Calculated properties

At the DFT (PBEsol) level, the YTi3TaN5(103) surface (space group No. 59) shows a work function Φ of 3.0 eV.
At the r²SCAN+rVV10 level, the (010) surface of CsZnAlTe3 (space group P2221) shows a semi-local DFT ionization potential (IP) of 1.66 eV and a semilocal EA of -0.12 eV.
According to r²SCAN+rVV10, Ag2HgGeTe3S (space group No. 8) has a bulk modulus B of 39 GPa.
According to r2SCAN meta-GGA, Ca2Rh2Sn (space group No. 127) has a net magnetization of 0.0 μ_B/atom.
According to r²SCAN+rVV10, ordered Ga0.5Al1.5O3 (space group No. 146) has a mean atomic volume of 9 Å³ per atom.
According to r²SCAN+rVV10, against HSE06's band edges, a H interstitial in Be5Sb2Te4 (space group No. 141) has a depth of the donor charge transition level from the CBM of 1.06 eV, an EA − EV of 0.36 eV, a deepest defect level measured from the nearest band edge of 0.36 eV and a formation energy of interstitial H⁺ with the Fermi level at the valence band maximum of 1.56 eV.
At the HSE06 hybrid DFT level, LaYSe3 (space group Pnma) shows a calculated band gap Eg of 2.0 eV.
At the r2SCAN meta-GGA level, the (211) surface of Sr3Sc2Si3O12 (space group Ia-3d) (remark: may be polar) shows a surface energy σ of 1.8 J m-2.
At the r2SCAN meta-GGA level, Bi4Au2O9 (space group No. 114) shows a volumetric mass density of 9.85 g/cc, a formation energy ΔEcp relative to the most competing phases of 14 meV/atom and an E_coh of 3.71 eV atom⁻¹.
At the r2SCAN meta-GGA level, Ta29AsN50 (space group No. 8) shows a bulk modulus B of 252 GPa.
At the r2SCAN meta-GGA level, YFe2Co5B2 (space group No. 65) shows an enthalpy of formation of -0.2 eV atom⁻¹.
According to r²SCAN+rVV10, chalcopyrite AuInTe2 has a bulk modulus B of 52 GPa.